Simulation summary

| Crystal | Space group | Case | Method | Remark | Result | experiment |
|---|---|---|---|---|---|---|
| CoCaC2 | Amm2, orthorhombic | (101) slab | r2SCAN | - | surface energy per unit area 1.39 J m⁻² | - |
| Y2OS2 | P2_1/c, monoclinic | (11-1) slab | r2SCAN | - | surface energy per unit area 0.88 J m⁻² | - |
| InAsTe3 | C2/m, monoclinic | (100) slab | r2SCAN | - | surface energy per unit area 0.08 J m⁻² | - |
| HgAu2Pd8 | C2/m, monoclinic | (112) slab | r2SCAN | - | electron work function 5.17 eV | - |
| Ag2Mg9Ac | I4_1/amd, tetragonal | - | r2SCAN | - | net magnetic moment μ 0.00 μB/atom | - |
| ordered Hf0.5Zr2.5C2 | C2/m, monoclinic | compare: mixture | PBEsol | - | GGA-PBEsol atomic volume 15.10 Å³/atom; PBEsol formation enthalpy ΔH_f at 0 K -0.778 eV atom⁻¹ | - |
| ZrPdSb | Pnma | - | r2SCAN | - | formation energy per atom -0.80 eV atom⁻¹ | - |
| CdKGe | P2_1/c, monoclinic | (10-1) slab | r2SCAN | - | electron work function 2.89 eV | - |
| CoFe6Si | P4/mmm, tetragonal | double counting: fixed, kelvin: 600 | r2SCAN+DMFT at 600 K with a fixed double counting | - | smaller of the magnetic-ion shares of the valence and conduction band edge states in DMFT, taken as 0 when no gap exists or a wide band sets it 0.00 % | - |
| hexagonal GeSb4Te7 | P-3m1, trigonal | interstitial N (N_{i}) | the study of a defect (r2SCAN+rVV10, against HSE06's band edges) | - | ΔH_f of the defect at E_F = E_VBM + E_g/2 in its most favorable growth limit 2.75 eV; formation energy of the interstitial with the Fermi level at midgap, referenced to the pure element 1.72 eV | - |
| FeTa4P | P4/mcc, tetragonal | - | r2SCAN | - | shear modulus G 119 GPa; Young's modulus (Y) 303 GPa | - |
| Pd7La3Ge4 | Immm, orthorhombic | - | r2SCAN | - | average volume per atom 19.4 Å³/atom | - |
| alacranite (As8S9) | - | (11-1) slab | r2SCAN+rVV10 | - | surface energy per unit area 0.15 J m⁻² | - |
| wurtzite ZnSe | P63mc | - | r2SCAN | - | formation energy per atom -0.85 eV atom⁻¹ | ZnSe (stilleite, F-43m): formation enthalpy = -39.1 kcal/mol (298 K) |
| CuErS2 | Pnma, orthorhombic | - | HSE06 | 4f levels left out | calculated E_g^dir 2.72 eV; calculated SOC-corrected band gap 2.61 eV | - |
| Ba7Al4Sb9 | Pmmn | - | r2SCAN+rVV10 | - | formation energy per atom -0.99 eV atom⁻¹ | - |
| PtCuTe4 | P2/m, monoclinic | - | r2SCAN | - | crystal density 8.48 g cm⁻³; energy above the convex hull of competing phases 37 meV atom⁻¹; crystal binding energy relative to isolated atoms 3.32 eV atom⁻¹; density of states at the Fermi energy 0.44 per eV per atom | - |
| Ho2NiIn | Cmcm | (101) surface, no spin | r2SCAN | - | surface energy per unit area 1.13 J m⁻² | - |
| KHS2O7 | P2_1/c, monoclinic | (11-1) slab | r2SCAN | - | ionisation energy 8.10 eV | - |
| InSbS3 | Cmc2_1, orthorhombic | - | r2SCAN | - | electronic contribution to the dielectric constant from r2SCAN 9.42 | - |
| V4ZnCu3O14 | P1, triclinic | - | r2SCAN+U | - | average volume per atom 13.3 Å³/atom | - |
| MoTiN2 | P-6m2, hexagonal | (20-23) slab | r2SCAN | - | surface energy per unit area 1.93 J m⁻² | - |
| tetragonal VPrO4 | I4_1/amd, tetragonal | - | r2SCAN | - | formation energy per atom -3.23 eV atom⁻¹ | - |
| Th3CoTe2 | C2/m, monoclinic | (10-1) slab | r2SCAN | on (10−1), next to Co and Th | activation barrier E_a for H2(ads) dissociation calculated with the r2SCAN functional 0.13 eV; DFT-r2SCAN energy of side-by-side H2 dissociation products -0.86 eV; r²SCAN transition state energy for dissociative chemisorption of H2 -0.17 eV | - |
| Al24NiB7N32 | P1, triclinic | - | r2SCAN | the magnetic order is undecided | maximum local magnetic moment 1.60 Bohr magnetons; saturation magnetization 0.06 T; energy by which FM order is favored over the best competing order 0.0 meV per magnetic atom | - |
| VTi2O5 | Cc, monoclinic | - | r2SCAN+U | - | maximum local magnetic moment 1.52 Bohr magnetons; saturation magnetization 0.00 T; energy by which FM order is favored over the best competing order -17.3 meV per magnetic atom | - |
| Ga3Ru2Sm3 | Cmcm, orthorhombic | - | r2SCAN | 4f moments left out | net magnetic moment μ 0.00 μB/atom | - |
| Sr2LaTa3O11 | Immm | - | r2SCAN | - | formation energy per atom -3.37 eV atom⁻¹ | - |
| ScTe | Fm-3m, cubic | - | r2SCAN+rVV10 | - | crystal density 5.70 g cm⁻³; energy above the convex hull of competing phases 76 meV atom⁻¹; crystal binding energy relative to isolated atoms 4.65 eV atom⁻¹; density of states at the Fermi energy 0.73 per eV per atom | ScTe (hexagonal, P63/mmc): density = 5.65 g/cm³ (298 K) |
| AlInCdS4 | I-4, tetragonal | - | r2SCAN+rVV10 | - | net magnetic moment μ 0.00 μB/atom | - |
| Bi4As2S3 | P-3m1 | interstitial N | r2SCAN+rVV10, against HSE06's band edges | - | donor energy level below the bottom of the conduction band 0.64 eV; acceptor ionization energy 0.27 eV; deepest defect transition level, from the nearer of the VBM and CBM 0.27 eV | - |
| Cd2PbI6 | R-3, rhombohedral | ion: I, by: vacancy, directions: 1 | r2SCAN+rVV10 (on a learned potential's structures, which DFT didn't relax again where its forces were small, with any size correction from that potential's own relaxations) | - | I vacancy migration barrier along the lowest-energy path 0.44 eV | - |